formula, space group, theory, spacing between the uppermost valence band and the next one of like spin [eV]
FeH6KNa2, P-1, r2SCAN, 0.04